Calculated properties

We ran r2SCAN meta-GGA on a Zn atom (neighbours O at 1.87, 1.98, 2.02 and 2.43 Å; H at 1.70 Å; nearest metal Zn at 2.80 Å; 1.7 Å from the defect) at an O vacancy holding one H (charge 0; as H on metal; the missing O was bonded to 2 In, 1 Ga and 1 Zn; nearest metals In at 1.6 Å, Ga at 2.3 Å, Zn at 2.3 Å, In at 2.4 Å and Ga at 3.4 Å) in amorphous phase of InGaZnO4 (3 K/ps quench) (remark: not checked against measurements; a learned potential made the glass; it may ionize in a larger cell; the isotropic part lacks core polarization; this form is never the stable one in HSE06) and found that its zinc-67 isotropic hyperfine constant is 23.1 MHz, its principal ⁶⁷Zn HFCC (smallest in magnitude) is 20.7 MHz, its ⁶⁷Zn hyperfine coupling A_yy (intermediate-magnitude principal value) is 21.4 MHz and its ⁶⁷Zn HFC tensor principal value of greatest magnitude is 27.2 MHz.
When an N dangling bond (backed by three Ga) with O in place of the N near the interface of SiO2 on the polar faces of Al0.25Ga0.75N (1.1 Å into the Al0.25Ga0.75N from its (000-1) nitrogen-face interface with SiO2 (interface 2)) is calculated with r2SCAN meta-GGA (remark: one site in one model; not checked against measurements), the passivation reaction energy (negative if exothermic) exchanging atoms with O2 molecules and N2 molecules (Fermi level at mid-gap of Al0.25Ga0.75N) is -4.30 eV.
We ran transition-state theory on r²SCAN+rVV10 on the reaction MoF6 → MoF4* + F* + F* on bare Mo(110) surface (surface cell area 1.12 nm², p = 10 Pa) (remark: this method missed its lab check on sticking probabilities; an upper limit; no saddle was found) and found that its log10(net TOF / s⁻¹) at 150 °C, without competing reactions is 4.2, its log10(net TOF / s⁻¹) at 250 °C, without competing reactions is 4.2, its log10(net TOF / s⁻¹) at 350 °C, without competing reactions is 4.2 and its log10(net TOF / s⁻¹) at 450 °C, without competing reactions is 4.1.
When polar orthorhombic Hf0.5Zr0.5O2 (space group 29) with cation-site Be at 3.12% and compensating O vacancies on 1.56% of the O sublattice (stress-free, one Zr16Hf15BeO63 SQS, homogeneous ferroelectric reversal, oxygen shifting across the cation planes via the Pbcm phase) is calculated with r2SCAN meta-GGA (remark: not checked against measurements), the polarization reversal barrier is 155.0 meV per formula unit, the ΔE between final and initial polarization states, E_final − E_initial, with dopants kept on their original sites is 1.0 meV per formula unit and the spontaneous polarization P_s (half the switched charge along c) is 72.4 μC cm⁻².
We ran HSE06 hybrid DFT on a Zn atom (bonded to 3 O at 1.86 to 1.95 Å; 3.1 Å from the defect's centre; 1.6 Å into the amorphous InGaZn4O7 from the interface) at an O vacancy with 2 N in place of 2 O beside it (charge +3; spin moment 1 μB; 1.3 Å into the amorphous Al2O3 from the interface) in a stack of amorphous InGaZn4O7 capped with amorphous Al2O3 (remark: one small model of the interface; includes a wider rearrangement of the stack; atoms move off their sites) and found that its ground-state Zn partial charge from intrinsic atomic orbitals is 1.47 e.
We ran rev-vdW-DF2//r²SCAN+rVV10 on the reaction Li* + PMe3(g) → Li(PMe3)* at a top Li atom (originally bonded to 5 F) on LiF(100) (1.18 nm² surface cell) (remark: not checked against measurements) and found that its ΔE of ligand uptake is -0.34 eV.
When the second intermediate in the aqueous cleavage of the Si-Ge bond of SiH2(GeH3)-GeH3 (a cluster model of SiGe) by water (helped by ethylenediamine) (3 further explicit waters, etchant at 1 mol/L, associative path; at this point: with the bond broken and a new group on the center) is calculated with B3LYP-D4/C-PCM, the Si–Ge distance to the leaving group is 6.349 Å, the d(Si–O) of the new bond is 1.650 Å and the entering group–reaction centre–leaving group bond angle is 2 deg.
When orthorhombic intermetallic Cu3Al in Pmmn (0.2 atomic percent excess aluminum, in the setting with a shorter than b) is calculated with PBEsol + dilute-defect thermodynamics (remark: the same calculation in r2SCAN missed its lab check on diffusion in compounds), the apparent activation energy for diffusion parallel to c by the Al vacancy mechanism at 300 °C, formation and migration energies combined is 6.22 eV, the apparent activation energy for diffusion parallel to c by the Cu vacancy mechanism at 300 °C, formation and migration energies combined is 1.90 eV and the E_a,eff for Cu_i-mediated diffusion along [001] at 300 °C (formation + migration) is 3.52 eV.